DFT results

the reaction 3 MoO2Cl2(g) + 2 (CH3)2NNH2(g) → Mo(s) + 2 MoOCl3(g) + 4 CO(g) + 8 H2(g) + 2 N2(g) by r²SCAN+rVV10//rev-vdW-DF2 (remark: this method missed its lab check, putting depositions too far uphill) → electronic reaction energy 8.77 eV, reaction free energy with each gas at 1 bar (200 °C) -0.44 eV, reaction free energy with each gas at 1 bar (300 °C) -1.96 eV, reaction free energy with each gas at 1 bar (400 °C) -3.51 eV